| Crystal | Symmetry | Theory | Net moment [μB per atom] |
|---|---|---|---|
| Au2Be | I4/mmm | DFT-r2SCAN | 0.0 |